Fe(OH) → Fe + OH (gas phase); PBE0-D3(BJ)//ωB97X-D3(BJ) (remark: not checked against measurements; a ground state's spin is unsure); 0 K bond dissociation energy 3.51 eV
gas-phase dissociation W(SiMe3)F5 → W(SiMe3)F4 + F; B2GP-PLYP-D3(BJ)//ωB97X-D3(BJ) (remark: not checked against measurements); 0 K bond dissociation energy 4.28 eV
gas-phase dissociation Mo(EtCp)(CO) → Mo(EtCp) + CO; ωB97M-V//ωB97X-D3(BJ) (remark: not checked against measurements); 0 K bond dissociation energy 2.16 eV
dissociation of HfH₂Cl₂ into HfHCl₂ and H in the gas phase; CCSD(T)//ωB97X-D3(BJ) (remark: not checked against measurements); 0 K bond dissociation energy 3.30 eV